Simulation summary

According to DD-PBE0 on HSE06 geometries, the Ti_{Si}-Si_{C} associate in 4H-silicon carbide (4H polytype, charge -1, spin 1/2, on the quasi-cubic site of C and the quasi-cubic site of Si, about Cs symmetry, nucleus: Si with 4 C at 1.83 to 1.95 Å and 1 Ti at 2.64 Å, 2.64 Å from the atom with the most spin, mean of 2 alike) (remark: rough, as it's sensitive to the k-mesh; the isotropic part lacks core polarization) has an isotropic HFCC of ²⁹Si of -12.3 MHz and an anisotropic ²⁹Si hyperfine constant b (A∥ = a + 2b) of -0.68 MHz.